We ran r²SCAN on a Zn atom (neighbours O at 1.89, 1.97 and 2.01 Å; nearest metal In at 2.77 Å; 4.78 Å from the defect) with the most spin in its sphere at an O vacancy holding one H (charge 0; as H on metal; the missing O was bonded to 1 In, 1 Ga and 2 Zn; nearest metals Ga at 1.6 Å, Zn at 1.9 Å, In at 2.6 Å, Zn at 2.6 Å and Zn at 3.6 Å) in amorphous In-Ga-Zn oxide (In:Ga:Zn = 1:3:2) (remark: not checked against measurements; a learned potential made the glass; it may ionize in a larger cell; the isotropic part lacks core polarization; this form is never the stable one in HSE06) and found that its contact hyperfine coupling to the Zn-67 nucleus is 384 MHz, its smallest-magnitude ⁶⁷Zn A-tensor principal component is 372 MHz, its principal ⁶⁷Zn HFCC (middle in magnitude) is 375 MHz and its principal ⁶⁷Zn hyperfine coupling constant of largest magnitude is 406 MHz.
When an N vacancy near the interface of SiO2 on the polar faces of GaN (1.3 Å into the GaN from interface 1, the Ga face, (0001), of GaN against SiO2, at a site bonded to 4 Ga) is calculated with r²SCAN (remark: one site in one model; one charge is only metastable; the same calculation in HSE06 missed its lab check), the -2/-3 trap level above the GaN valence band edge is 3.56 eV.
When a periodically ordered alloy containing 1 Al_Ga per 4 Ga lattice sites in GaAs (F-43m) (cell formula Ga3AlAs4, SG P-43m, charge 0, shear plane (111), shear direction [11-2], other σij = 0) is calculated with r²SCAN (remark: not checked against measurements; another distortion may set in much earlier; earlier instabilities weren't tested), the ideal shear strength (first maximum of the true stress) is 6.39 GPa, the engineering shear strain γm corresponding to the stress maximum is 42 % and the relative change in theoretical shear strength compared with the undoped material is 0.6 %.
When amorphous gallium zinc oxide with Ga:Zn = 1:5 is calculated with r²SCAN (remark: a learned potential made the glass), the proportion of Zn atoms with CN = 3 is 4 %, the proportion of Zn atoms with CN = 4 is 87 % and the proportion of Zn atoms with CN = 5 is 9 %.
When indium-doped wurtzite AlN (25% of cation sites) with dopants only in alternate basal planes (unstrained single-domain Al36In12N48 supercell) is calculated with r2SCAN+rVV10 (remark: not checked against measurements), the elastic modulus C11 is 338 GPa, the elastic modulus C12 is 129 GPa, the elastic modulus C13 is 105 GPa, the elastic modulus C33 is 360 GPa and the elastic modulus C44 is 91 GPa.
When wurtzite-type AlN with magnesium substituted on 4.17% and zirconium on 4.17% of the cation sites (fully relaxed, one Al44Mg2Zr2N48 SQS, uniform switching through the layered hexagonal (P6_3/mmc) structure) is calculated with r2SCAN+rVV10 (remark: this method missed its lab check; real films switch at far lower fields), the intrinsic Ec from the steepest slope of the path (forward) is 26.5 MV/cm and the intrinsic coercive field from the maximum slope of the switching path, backward is 26.3 MV/cm.
When the formation of cyclo[C(CH2CH2)CHCHCHCH]* and H* from adsorbed C5H4Et on Mo(110) is calculated with rev-vdW-DF2 (remark: this method missed its lab check), the reaction barrier measured from the adsorbed reactant is 0.66 eV.
When the gas-phase dissociative electron attachment e⁻ + SiH3(NMe2) → SiH3⁻ + NMe2 is calculated with r2SCAN-D4//ωB97X-D3(BJ) (remark: not checked against measurements), the thermochemical threshold Eth(0 K) is 2.17 eV.
When the reaction O-H* + Mo(NtBu)2(NMe2)2 → O-Mo(NtBu)2(NMe2)* + HNMe2 (Mo(NtBu)2(NMe2)2 = bis(tert-butylimido)bis(dimethylamido)molybdenum) on β-Si3N4(0001) with 6.0 OH and 6.0 NH per nm² (1.50 nm² cell, gas at 10 Pa) is calculated with transition-state theory on r2SCAN+rVV10 (remark: this method missed its lab check on sticking probabilities; a lower path may exist; the saddle may be that of another motion; the slab has a lower form), the Arrhenius activation energy for reaction from the adsorbed state (250 °C) is 0.14 eV, the log10 of the pre-exponential factor for the reaction from the adsorbed state in s⁻¹ at 250 °C is 11.8, the log10 k_fwd (k_fwd in s⁻¹, adsorbed reactant) at 250 °C is 10.5, the log kb (base 10, backward reaction, s⁻¹) at 250 °C is 8.0 and the log10 of the fraction of impinging molecules that react at 250 °C is -0.3.
When MoOI4(ads) → MoOI3(ads) + I(ads) on Si-terminated Mo3Si(110) is calculated with rev-vdW-DF2, the dTS(Mo-I), breaking bond is 3.49 Å, the magnitude of the TS imaginary frequency with the slab atoms held fixed is 45 cm^-1, the net Bader charge of the adsorbate at the transition state is -1.77 e and the ZPE correction to the forward barrier is 0.00 eV.
We ran r2SCAN+rVV10 on tetrakis(dimethylamido)hafnium adsorbed on a full inhibitor layer of butanethiol (bound by BuSH → C4H9S* + ½ H2; 6.1 per nm²), less one molecule per cell, on bare Co(0001) (1.47 nm² cell) and found that its closest approach of the molecule's H to any inhibitor C atom is 2.69 Å, its vertical distance of the precursor's Hf above the undisturbed layer's highest heavy atom is 3.0 Å and its Bader charge of the adsorbate is 0.00 e.
We ran r2SCAN+rVV10 on Hf0.5Zr0.5O2:Ce (Pca2₁, Ce on 25% of cation sites) (σ = 0, Hf12Zr12Ce8O64 SQS (one configuration), homogeneous P reversal through P4_2/nmc) (remark: not checked against measurements) and found that its barrier height for polarization switching is 14.8 meV per formula unit, its ΔE(reversed − initial), same dopant site occupancy is -2.3 meV per formula unit and its half the switched polarization along c is 39.7 μC/cm2.
We ran ωB97M-V//ωB97X-D3(BJ) on the breakup of the free negative ion P(O)H⁻ into PH and O⁻ fragments (remark: not checked against measurements) and found that its 0 K dissociation energy is 5.46 eV.
We ran CCSD(T)//ωB97X-D3(BJ) on the gas-phase dissociative electron attachment e⁻ + InCl(OH2) → In(OH2)⁻ (as loosely held pieces) + Cl (remark: not checked against measurements) and found that its thermochemical threshold Eth(0 K) is 4.08 eV.
When the Ga + Cs system (two neutral atoms in free space) (lowest-energy electronic solution found, head-on encounter, energy as ECM) is calculated with scalar-relativistic Hartree-Fock (remark: not checked against measurements), the distance of closest approach at 1 eV is 2.582 Å, the distance of closest approach at 3 eV is 2.259 Å, the distance of closest approach at 10 eV is 1.861 Å, the distance of closest approach at 30 eV is 1.514 Å, the distance of closest approach at 100 eV is 1.168 Å and the distance of closest approach at 300 eV is 0.905 Å.
When the gas-phase ion-pair formation e⁻ + BMe2(NH2) → BMe2⁺ + NH2⁻ + e⁻ is calculated with B2GP-PLYP-D3(BJ)//ωB97X-D3(BJ) (remark: not checked against measurements), the thermochemical threshold Eth(0 K) is 11.10 eV.
We ran rev-vdW-DF2 on O substituting for N in free-standing single-layer h-BN (remark: a lower bound, as the guest's own compounds aren't counted; not checked against measurements) and found that its formation energy in charge state 0, B-rich conditions, with O in equilibrium with O2 gas is -1.20 eV and its formation energy in charge state 0, N-rich conditions, with O in equilibrium with O2 gas is 1.35 eV.
We ran G0W0@r2SCAN + r2SCAN relaxation energies on Cr incorporated on the Ba sublattice (Cr_Ba) in rhombohedral BaTiO3 (remark: less sure for a partly filled d or f shell; the host's gap is unsure; not converged with the cell's size; not checked against measurements) and found that its (+4/+3) transition level above the valence band is 0.32 eV.
When an H atom (of a hydroxyl; nearest O at 0.996 and 1.71 Å; its O has Zn at 2.10 Å (which has 4 O), In at 2.18 Å (6 O), In at 2.35 Å (5 O)) at interstitial H (charge +1; as a hydroxyl; nearest metals Zn at 2.2 Å, Zn at 2.5 Å, In at 2.6 Å, In at 2.8 Å and In at 2.8 Å) in amorphous multicomponent oxide with In, Ga and Zn cations in a mole ratio of 1:1:2 is calculated with r²SCAN (remark: such values missed their lab check, which had only other elements; a learned potential made the glass), the NQCC C_Q for ²H is 0.200 MHz and the asymmetry parameter of the nuclear quadrupole interaction is 0.07.
When gaseous GeCl4(NHMe2) (name: tetrachloro(dimethylamine)germanium) is calculated with ωB97M-V//ωB97X-D3(BJ), the Cl 3p weight in the hole orbital created by vertical ionization is 99 % and the √⟨r²⟩ of the orbital emptied upon vertical ionization is 1.9 Å.
When gaseous Ge(SMe)4 (name: tetrakis(methanethiolato)germane) is calculated with ωB97M-V without VV10//ωB97X-D3(BJ) (remark: not checked against measurements), the static electronic polarizability (αxx + αyy + αzz)/3 is 24.9 Å³.
When an ordered monolayer of the thiol C8H18S (R-SH → RS* + ½ H2, R = octyl) on clean copper (100) surface (molecules packed at 3.94 per nm², 1 to a cell) is calculated with BEEF-vdW on rev-vdW-DF2 geometries (remark: not checked against measurements; without the metal adatoms that real thiolates bind), the monolayer formation energy per molecule from the uncoated substrate and the vapor (negative values favorable) is -1.53 eV.
We ran LDA on P42/nmc tetragonal HfO2, La on 6.25% of cation sites, compensating O vacancies on 1.56% of O sites (σ = 0, single SQS configuration, Hf30La2O63) (remark: the same calculation in r2SCAN+rVV10 missed its lab check; the tetragonal cell is distorted, and is tetragonal only on average) and found that its average clamped static dielectric constant is 33.9, its ε_min^S (static, smallest principal value) is 24.3, its intermediate principal static dielectric constant (strain-clamped) is 30.7 and its highest principal component of the static clamped-strain permittivity is 46.5.
We ran ωB97M-V//ωB97X-D3(BJ) on the breakup of the free negative ion NiCl2(C2H4)⁻ into NiCl(C2H4) and Cl⁻ fragments (remark: not checked against measurements) and found that its 0 K dissociation energy is 1.88 eV.